DFT results

With LAK ΔSCF on r²SCAN geometries, we obtain for a Zn atom (with a share of the trapped electrons; neighbours O at 2.03, 2.04 and 2.13 Å; nearest metal Ga at 2.56 Å; 1.8 Å from the defect) at an O vacancy (charge 0; the missing O was bonded to 1 In, 1 Ga and 1 Zn; nearest metals Ga at 1.7 Å, Zn at 1.8 Å, In at 2.4 Å, Zn at 3.2 Å and In at 3.4 Å) in amorphous InGaZnO4 (remark: not checked against measurements; a learned potential made the glass) a core-level Zn 2p binding-energy shift (relative to its element's mean in the defect-free film) of -0.18 eV. Calculations on the etch step (*O)3SiF + HCl(g) → (*O)2SiClF + *OH (HCl breaking the Si-O back bond) on α-cristobalite SiO2(101) with 4.9 single silanols per nm² (1.63 nm² cell) with ωB97M-V//r²SCAN+rVV10 with a CCSD(T) cluster correction (remark: r2SCAN+rVV10 missed its lab check on barriers) yield an activation barrier (from the adsorbed state) of 1.74 eV, a transition-state energy (relative to the separated reactants) of 1.31 eV and a reverse barrier of 0.40 eV.